DFT results

When c-In2O3 is calculated with an optimally tuned hybrid (PBE-based), the tuned share of exact exchange at short range is 22.0 % and the spread of the Wannier function that it's tuned on is 1.40 Å².
When a (0 0 1)-oriented surface of TiPd7Pb2 intermetallic (space group I4/mmm) is calculated with r2SCAN, the work function is 4.13 eV.
When Y2O2Te (space group I4/mmm) is calculated with r²SCAN+rVV10, the volume is 19.0 Å³/atom.
When La4SiO2 (space group Cmcm) is calculated with r²SCAN+rVV10, the energy of formation is -1.99 eV/atom.
When chalcopyrite CdGeP2 is calculated with HSE06, the energy of the cheapest swap of two unlike atoms is 1.68 eV.
We ran r2SCAN on a (-1 1 1)-oriented surface of Ca7Zn24SnO32 (calcium zinc tin oxide) (space group P1) and found that its surface energy is 0.76 J/m2.
We ran the study of a defect in DD-RSH-CAM (on r²SCAN's structures) on Fe at the B position in BN (space group F-43m) and found that its defect's donor level by DD-RSH-CAM, below the conduction-band bottom is 6.49 eV, its defect's acceptor level by DD-RSH-CAM, above the valence-band top is 4.16 eV and its defect's deepest level by DD-RSH-CAM, from the nearer band edge is 2.40 eV.
We ran r2SCAN on a (10-10)-oriented surface of TiS (titanium sulfide) (space group P63/mmc) and found that its surface energy is 1.17 J/m2.
When PtSi64 (platinum silicide) (space group R-3m) is calculated with r2SCAN, the bulk modulus is 97 GPa.
We ran r²SCAN, against HSE06's band edges on Hf at the Nb position in CaNbO4 (calcium niobium oxide) (space group P-1) and found that its defect's acceptor level, above the valence-band top is 1.72 eV and its defect's deepest level, from the nearer band edge is 1.72 eV.
When Cu32H (copper hydride) (space group Pm-3m) (non-spin-polarized) is calculated with r2SCAN, the volume is 11.2 Å³/atom.
We ran r²SCAN+rVV10 on a (1 0 5)-oriented surface of Ac2SnTe (actinium tin telluride) (space group I41/amd) and found that its surface energy is 0.81 J/m2.